{"compound": "(112̄6) twin grain boundary in WC-structured TaN", "method": "r²SCAN", "nearest-neighbour N–N spacing (minimum) [Å]": 2.60, "shortest N–Ta interatomic distance [Å]": 2.04, "nearest-neighbour Ta–Ta spacing (minimum) [Å]": 2.79}
{"compound": "Σ5 (210)[001] symmetric tilt grain boundary in rock-salt ZrN", "method": "r²SCAN", "nearest-neighbour N–N spacing (minimum) [Å]": 3.14, "shortest N–Zr interatomic distance [Å]": 2.14, "nearest-neighbour Zr–Zr spacing (minimum) [Å]": 3.14}
{"compound": "Σ13 (320)[001] symmetric tilt grain boundary in rock-salt TiN", "method": "r²SCAN", "nearest-neighbour N–N spacing (minimum) [Å]": 2.65, "shortest N–Ti interatomic distance [Å]": 1.95, "nearest-neighbour Ti–Ti spacing (minimum) [Å]": 2.77}